1. Sc3Cd3Sb3SeS2 [Cm, No. 8]: PET-OMat-S (machine-learned potential) formation energy -0.6 eV/atom
2. AgSrBa [I4mm, No. 107]: r²SCAN+rVV10 formation energy -0.2 eV/atom
3. Au2Ta3 [I4/mmm, No. 139]: WC (remark: doubtful: it includes the strain energy of another functional's geometry) formation energy -0.2 eV/atom
4. CuPtW [P4/nmm, No. 129]: r²SCAN-L formation energy -0.1 eV/atom
5. NiCu2I4 [I-42m, No. 121]: r²SCAN formation energy -0.3 eV/atom
6. PtRhCu2 [Cmmm]: PBEsol formation energy 0.0 eV/atom
7. AuLaO3 [Ama2, No. 40]: SevenNet-l3i5 (machine-learned potential) formation energy -1.9 eV/atom
8. Mo2IrRh [I4/mmm]: MACE-MPA-0 (machine-learned potential) formation energy -0.2 eV/atom
9. PbAl2HgBr4 [C2/m, No. 12]: r²SCAN formation energy -0.6 eV/atom
10. GaK3P2O8 [C2/m, No. 12]: LDA (remark: doubtful: it includes the strain energy of another functional's geometry) formation energy -2.5 eV/atom
11. ordered In0.25Ga0.75N [P3m1, No. 156]: PBEsol formation energy -0.4 eV/atom
12. ZnIrTaMg [F-43m, No. 216]: PET-OMAD-S (machine-learned potential) formation energy -0.3 eV/atom